orthorhombic antipolar Hf₀.₅Zr₀.₅O₂ (space group No. 61, Pbca) containing beryllium on 3.12% of its cation sites and charge-balancing oxygen vacancies on 1.56% of its O sites, coherent with the (111) plane of the polar phase at +2% biaxial strain, in its own most stable orientation, one SQS supercell (Zr₁₆Hf₁₅BeO₆₃) by r²SCAN+rVV10 (remark: not checked against measurements) -> energy relative to the polar Pca21 film 11.2 meV per formula unit